At the DFT-r2SCAN level, cubic FeMg₂H₆ (Fm3̄m) shows an rms vibrational amplitude of magnesium along a single axis at T = 0 K of 0.058 angstrom, an rms vibrational amplitude of iron along a single axis at T = 0 K of 0.038 angstrom and an rms vibrational amplitude of hydrogen along a single axis at T = 0 K of 0.142 angstrom.

According to DFT-r2SCAN, tetragonal RuSbO₄ (I4₁md) (at 600 K) has a grain-interior phonon thermal conductivity parallel to a at 100 nm grain size of 10 W/m-K, a κL along b in a single 100 nm grain of 10 W/m-K and an intragrain lattice thermal conductivity along c for a grain size of 100 nm of 14 W/m-K.

At the r2SCAN with spin–orbit coupling level, mobile holes (h⁺) in orthorhombic CuLaSrTe₂S (Cmcm) (remark: The undoped crystal's own electrons and holes change the coefficient by 10 μV/K or more up to 10¹⁸ per cm³ at 900 K, and the second set's often at heavier doping and lower temperature too. Those values hang on the gap, and on giving electrons and holes the same relaxation time. r2SCAN usually makes a gap too narrow. HSE06 gives these bands a gap of 1.07 eV) shows a (PF/τ)_max (300 K) of 7.1 ×10¹⁰ W/(m K² s), a (PF/τ)_max (600 K) of 18 ×10¹⁰ W/(m K² s) and a (PF/τ)_max (900 K) of 31 ×10¹⁰ W/(m K² s).

At the DFT-r2SCAN level, monoclinic MoHgO₄ (C2/c) (at 600 K) shows a cubic-to-harmonic force ratio in percent at classical thermal displacements of 21, a percentage contribution of four-phonon processes to the scattering of heat-carrying phonons of 23 and a percentage of lattice thermal conductivity from wave-like tunnelling of 21.

At the DFT-r2SCAN level, orthorhombic WHoB₄ (Pbam) (at 600 K) shows a cubic-to-harmonic force ratio in percent at classical thermal displacements of 16, a percentage contribution of four-phonon processes to the scattering of heat-carrying phonons of 4 and a percentage of lattice thermal conductivity from wave-like tunnelling of 3.

According to DFT-r2SCAN, orthorhombic LiCs₂AsO₄ (Cmc2₁) has a root-mean-square displacement of arsenic atoms along a at 298 K of 0.092 angstrom, a root mean square displacement (RMSD) of As along the crystallographic b axis at 298 K of 0.118 angstrom, an rms displacement of As along c at 298 K of 0.104 angstrom, a root-mean-square displacement of oxygen atoms along a at 298 K of 0.127 angstrom, a root mean square displacement (RMSD) of O along the crystallographic b axis at 298 K of 0.153 angstrom and an rms displacement of O along c at 298 K of 0.134 angstrom.

According to r2SCAN+rVV10, trigonal ordered CrSe₀.₅S₁.₅ (P3m1) (at 300 K) has a grain-interior phonon thermal conductivity parallel to a at 100 nm grain size of 27 W/m-K, a κL along b in a single 100 nm grain of 27 W/m-K and an intragrain lattice thermal conductivity along c for a grain size of 100 nm of 0.48 W/m-K.

According to r2SCAN with spin–orbit coupling, holes in GaAl3O6 (R-3) has a Seebeck coefficient S at T = 300 K and doping concentration 1e+18 cm⁻³ of 768 uV/K, a Seebeck coefficient S at T = 300 K and doping concentration 1e+19 cm⁻³ of 570 uV/K, a Seebeck coefficient S at T = 300 K and doping concentration 1e+20 cm⁻³ of 373 uV/K and a Seebeck coefficient S at T = 300 K and doping concentration 1e+21 cm⁻³ of 186 uV/K.

At the DFT-r2SCAN level, triclinic TaBiO₄ shows a root-mean-square displacement of bismuth atoms along a at 298 K of 0.088 angstrom, a root mean square displacement (RMSD) of Bi along the crystallographic b axis at 298 K of 0.081 angstrom, an rms displacement of Bi along c at 298 K of 0.087 angstrom, a root-mean-square displacement of tantalum atoms along a at 298 K of 0.062 angstrom, a root mean square displacement (RMSD) of Ta along the crystallographic b axis at 298 K of 0.065 angstrom and an rms displacement of Ta along c at 298 K of 0.060 angstrom.

According to HSE06 with spin–orbit coupling, electrons in InS (P-6m2) has a (S²σ/τ)_max at T = 600 K subject to abs(S) ≥ 100 μV/K of 4.8 ×10¹⁰ W/(m K² s).

According to DFT-r2SCAN, cubic TiZrBa₂O₆ (Fm3̄m) (at 300 K) has a cubic-to-harmonic force ratio in percent at classical thermal displacements of 13, a percentage contribution of four-phonon processes to the scattering of heat-carrying phonons of 12 and a percentage of lattice thermal conductivity from wave-like tunnelling of 11.

According to r2SCAN with spin–orbit coupling, holes in YSeF (P21/m) has a Seebeck coefficient S at T = 300 K and doping concentration 1e+18 cm⁻³ of 462 uV/K, a Seebeck coefficient S at T = 300 K and doping concentration 1e+19 cm⁻³ of 268 uV/K, a Seebeck coefficient S at T = 300 K and doping concentration 1e+20 cm⁻³ of 102 uV/K and a Seebeck coefficient S at T = 300 K and doping concentration 1e+21 cm⁻³ of 28 uV/K.

At the HSE06 with spin–orbit coupling level, electrons in Mg3Ga2Se6 (R3) shows a Seebeck coefficient S at T = 900 K and doping concentration 1e+18 cm⁻³ of -463 uV/K, a Seebeck coefficient S at T = 900 K and doping concentration 1e+19 cm⁻³ of -269 uV/K and a Seebeck coefficient S at T = 900 K and doping concentration 1e+20 cm⁻³ of -108 uV/K.

At the r2SCAN+rVV10 level, InAl2Sb3 (Cc) shows a root-mean-square displacement of indium atoms along a at 298 K of 0.117 angstrom, a root mean square displacement (RMSD) of In along the crystallographic b axis at 298 K of 0.117 angstrom, an rms displacement of In along c at 298 K of 0.121 angstrom, a root-mean-square displacement of aluminum atoms along a at 298 K of 0.109 angstrom, a root mean square displacement (RMSD) of Al along the crystallographic b axis at 298 K of 0.109 angstrom and an rms displacement of Al along c at 298 K of 0.111 angstrom.

At the DFT-r2SCAN level, orthorhombic NiGe (Pnma) (remark: without LO-TO splitting) shows a highest phonon wavenumber at q = 0 (without LO–TO splitting) of 279 cm^-1.

According to HSE06 with spin–orbit coupling, electrons as charge carriers in monoclinic Tl₂CS₃ (C2/c) has a Seebeck coefficient S at T = 900 K and doping concentration 1e+18 cm⁻³ of -706 uV/K, a Seebeck coefficient S at T = 900 K and doping concentration 1e+19 cm⁻³ of -508 uV/K, a Seebeck coefficient S at T = 900 K and doping concentration 1e+20 cm⁻³ of -312 uV/K and a Seebeck coefficient S at T = 900 K and doping concentration 1e+21 cm⁻³ of -128 uV/K.

At the r2SCAN+U level, monoclinic CrMn₂O₄ (C2/c) (at 600 K) shows a median heat-carrier MFP of 37 nm, a median group velocity of heat-carrying phonons of 3.5 km s⁻¹ and a median phonon lifetime (heat-carrying modes) of 9.0 ps.

According to r2SCAN+U, brannerite-type V₂CoO₆ has a specific heat cv at 298 K of 0.635 kJ/(kg K).

According to DFT-r2SCAN, trigonal InBiTeO₆ (P3̄1c) (at 300 K) has a median heat-carrier MFP of 23 nm, a median group velocity of heat-carrying phonons of 2.2 km s⁻¹ and a median phonon lifetime (heat-carrying modes) of 10 ps.

According to DFT-r2SCAN, the Ba 3d level in orthorhombic VBaSe₂S (Amm2) (reference: barium, in space group 229) has a XPS binding energy referenced to EF of 780.20 eV, a binding energy shift ΔEB of -0.30 eV, an initial-state CLS of -1.37 eV and a relaxation contribution to the binding energy shift of 1.08 eV.

According to DFT-r2SCAN, trigonal Ba₃Ge₆O₉N₄ (P3) has an ordinary refractive index of 1.871 and a refractive index nc (E ∥ c) of 1.837.

According to DFT-r2SCAN, rhombohedral CsBO₂ (R3̄c) has an average self-force constant of Cs of 40 N/m, an average self-force constant of B of 635 N/m and an average self-force constant of O of 368 N/m.

At the r2SCAN with spin–orbit coupling level, mobile holes (h⁺) in monoclinic GaAgTeS (Cc) (remark: The undoped crystal's own electrons and holes change the coefficient by 10 μV/K or more up to 10¹⁸ per cm³ at 900 K, and the second set's often at heavier doping and lower temperature too. Those values hang on the gap, and on giving electrons and holes the same relaxation time. r2SCAN usually makes a gap too narrow. HSE06 gives these bands a gap of 1.58 eV) shows a (S²σ/τ)_max at T = 300 K subject to abs(S) ≥ 100 μV/K of 3.8 ×10¹⁰ W/(m K² s).

According to HSE06 with spin–orbit coupling, spinel In₂HgS₄ has an undoped Seebeck coefficient α at 900 K (scattering rate ∝ DOS) of -684 uV/K.

According to HSE06 with spin–orbit coupling, electrons as charge carriers in monoclinic HfB₂O₅ (P2₁/c) has a Seebeck coefficient S at T = 300 K and doping concentration 1e+18 cm⁻³ of -605 uV/K, a Seebeck coefficient S at T = 300 K and doping concentration 1e+19 cm⁻³ of -408 uV/K, a Seebeck coefficient S at T = 300 K and doping concentration 1e+20 cm⁻³ of -218 uV/K and a Seebeck coefficient S at T = 300 K and doping concentration 1e+21 cm⁻³ of -82 uV/K.

According to r2SCAN with spin–orbit coupling, electrons in cubic HfO2 (Fm-3m) has a (S²σ/τ)_max at T = 300 K subject to abs(S) ≥ 100 μV/K of 14 ×10¹⁰ W/(m K² s).

According to DFT-r2SCAN, ScWN3 (P21/m) has a vibrational Helmholtz energy A_vib at 50 K of 77 meV per atom, a vibrational Helmholtz energy A_vib at 100 K of 76 meV per atom, a vibrational Helmholtz energy A_vib at 200 K of 68 meV per atom, a vibrational Helmholtz energy A_vib at 298 K of 54 meV per atom, a vibrational Helmholtz energy A_vib at 600 K of -25 meV per atom and a vibrational Helmholtz energy A_vib at 1000 K of -183 meV per atom.

At the r2SCAN+U level, monoclinic Cr₃P₂O₈ (P2₁/c) shows a root-mean-square displacement of oxygen atoms along a at 298 K of 0.092 angstrom, a root mean square displacement (RMSD) of O along the crystallographic b axis at 298 K of 0.082 angstrom and an rms displacement of O along c at 298 K of 0.091 angstrom.

At the DFT-r2SCAN level, orthorhombic AlIrY (Pnma) shows an Y phonon band center of 141 cm^-1, an Ir phonon band center of 97 cm^-1 and an Al phonon band center of 263 cm^-1.

Experiment gives In2ZnS4 (layered hexagonal) a density of 4.38 g/cm³. At the r2SCAN+rVV10 level, hexagonal In₂ZnS₄ (P3̄m1) shows an energy above hull (E_hull) of 83 meV per atom, a cohesive energy of the solid of 3.51 eV/atom and a density of 4.34 g/cm^3.

According to DFT-r2SCAN, Li8TaO6 (P-1) has a root-mean-square displacement of lithium atoms along a at 298 K of 0.110 angstrom, a root mean square displacement (RMSD) of Li along the crystallographic b axis at 298 K of 0.112 angstrom, an rms displacement of Li along c at 298 K of 0.108 angstrom, a root-mean-square displacement of tantalum atoms along a at 298 K of 0.062 angstrom, a root mean square displacement (RMSD) of Ta along the crystallographic b axis at 298 K of 0.058 angstrom and an rms displacement of Ta along c at 298 K of 0.059 angstrom.

According to r2SCAN+rVV10, rhombohedral YbOCl (R3̄m) (remark: without LO-TO splitting) has a highest phonon wavenumber at q = 0 (without LO–TO splitting) of 486 cm^-1.